Within PET-OMAD-S+D3(BJ) (machine-learned potential), ZnBeGe2P2As2 (space group P1) is found to have a bulk modulus of 81 GPa.
Within DFT (PBEsol), VTi3C2Si2 (space group Pm) is found to have a bulk modulus of 173 GPa.
Within DFT (PBEsol), NiCo5 (space group P4/mmm) is found to have a bulk modulus of 245 GPa.
Within hybrid DFT (HSE06), ZnNiPdCa2 (space group Imm2) is found to have a bulk modulus of 60 GPa.
Within PBE0, Mg4Cd2S5Se (space group R3m) is found to have a bulk modulus of 58 GPa.
Cu3Ru (space group P-6m2) was studied in MACE-MPA-0 (machine-learned potential), where its bulk modulus equals 159 GPa.
Within MACE-MPA-0 (machine-learned potential), CaBaLi2Sb2 (space group P-3m1) is found to have a bulk modulus of 36 GPa.
Within DFT (PBEsol), Zn5CuIr2 (space group I4/mmm) is found to have a bulk modulus of 179 GPa.
VZr3N4 (space group Pmm2) was studied in SevenNet-0 (machine-learned potential), where its bulk modulus equals 278 GPa.
Zn3CdSeTe3 (space group R3m) was studied in DFT (PBEsol), where its bulk modulus equals 51 GPa.
TiSc2C2 (space group C2/c) was studied in MACE-MPA-0 (machine-learned potential), where its bulk modulus equals 119 GPa.
Within vdW-DF-cx, Cd2SrF6 (space group P-31m) is found to have a bulk modulus of 65 GPa.
Ti6Zr3C2N (space group C2/m) was studied in DFT (PBEsol), where its bulk modulus equals 137 GPa.
Within DFT (PBEsol), Al3IrWTi (space group Amm2) is found to have a bulk modulus of 179 GPa.
Within DFT (PBEsol), TiHf3N (space group Pm-3m) is found to have a bulk modulus of 161 GPa.
Within PET-MAD-S 1.6 (machine-learned potential), CuW2Ta2 (space group C2/m) is found to have a bulk modulus of 192 GPa.
Within DFT (PBEsol), GaIn3Ge4O14 (space group R-3m) is found to have a bulk modulus of 214 GPa.
Ta2ZrNbN4 (space group Pmm2) was studied in DFT (PBEsol), where its bulk modulus equals 328 GPa.
GeSnSSe (space group R-3m) was studied in PET-MAD-S 1.6 (machine-learned potential), where its bulk modulus equals 56 GPa.
Within DFT (r2SCAN), Zn2Ca3Ba (space group P4mm) is found to have a bulk modulus of 22 GPa.
Within DFT (PBEsol), SnIrNb6 (space group Pm-3) is found to have a bulk modulus of 203 GPa.
Ti2SiO (space group R3m) was studied in MACE-MPA-0 (machine-learned potential) (remark: doubtful: it relaxed to a cell whose proportions differ from the given one's by over 8%), where its bulk modulus equals 181 GPa.
Cd6SeS5 (space group P-62m) was studied in DFT (PBEsol), where its bulk modulus equals 80 GPa.
SnBaS3 (space group C2/m) was studied in DFT (PBEsol), where its bulk modulus equals 42 GPa.